{"compound": "elemental silicon", "space_group": "Fd-3m", "system": "C interstitial at the perfect screw dislocation, Burgers vector 1/2⟨110⟩, line along ⟨110⟩, core structure: glide set, reconstructed with a double period, one defect per 15.4 Å of line", "method": "HSE06 on r2SCAN geometries", "remark": "the same calculation in r2SCAN missed its lab check", "defect–dislocation binding energy for q = 0, positive for attraction [eV]": 2.26}
{"compound": "Al", "space_group": "Fm-3m", "system": "Cu on Al's site at the 1/2⟨110⟩ edge dislocation, Burgers vector 1/2⟨110⟩, line along ⟨112⟩, glide plane (111), one defect per 9.8 Å of line", "method": "PBEsol", "remark": "the same calculation in r2SCAN missed its lab check", "binding energy to the dislocation (positive = attractive) [eV]": 0.22}